DFT results

Formula  Symmetry  Case  Method  Result
Mo5Cr3N8  P3m1  -  r²SCAN+rVV10  density of electronic states g(E) within roughly 0.4 eV on either side of the Fermi level 0.524 states/eV per atom
Sc2Ga2Al  P4/mbm  neutral Ga vacancy (VGa), 30 atoms per supercell  HSE06  density of electronic states g(E) within roughly 0.4 eV on either side of the Fermi level 0.361 states/eV per atom
WAl5  P6322  In substitutional on W (InW), 1 out of 8  HSE06  density of electronic states g(E) within roughly 0.4 eV on either side of the Fermi level 0.231 states/eV per atom
HfZrTi6Mn4  I4/mmm  -  HISS  density of electronic states g(E) within roughly 0.4 eV on either side of the Fermi level 0.555 states/eV per atom; ZrTi3Mn2–HfTi3Mn2 mixing energy (P4/mmm endmembers as reference) 0.019 meV per atom
CoPtGe4  R-3m  Ga substitutional on Pt (GaPt), 1 out of 4  LDA  density of electronic states g(E) within roughly 0.4 eV on either side of the Fermi level 0.399 states/eV per atom
LaPd4Ag2  I4/mmm  Au substituting for Ag, 1 in 8  r2SCAN  density of electronic states g(E) within roughly 0.4 eV on either side of the Fermi level 0.366 states/eV per atom
Sc2VO5  I-4  Ta substituting for V (4-fold site), 1 in 5  PBEsol  density of electronic states g(E) within roughly 0.4 eV on either side of the Fermi level 0.242 states/eV per atom; degree of spin polarisation around E_F 98.49 %; total spin magnetic moment of the cell 5 μ_B; maximum local spin moment 0.965 μ_B
Mg4YPt2  P42/mnm  -  PBEsol  density of electronic states g(E) within roughly 0.4 eV on either side of the Fermi level 0.533 states/eV per atom
Hf3Ta2NbN6  P3m1  C substitutional on N (CN) (site 4 of 6), 1 out of 24  SCAN+rVV10  density of electronic states g(E) within roughly 0.4 eV on either side of the Fermi level 0.277 states/eV per atom
YZr3C2S2  P3m1  -  r2SCAN  density of electronic states g(E) within roughly 0.4 eV on either side of the Fermi level 0.293 states/eV per atom
BaAl2Sn2  I4/mmm  neutral Al vacancy (VAl), 25 atoms per supercell  LDA  density of electronic states g(E) within roughly 0.4 eV on either side of the Fermi level 0.423 states/eV per atom
LaYIn6  P4/mmm  Al substitutional on In (AlIn) (next to 8 In, 2 La and 2 Y), 1 out of 24  PBEsol  density of electronic states g(E) within roughly 0.4 eV on either side of the Fermi level 0.454 states/eV per atom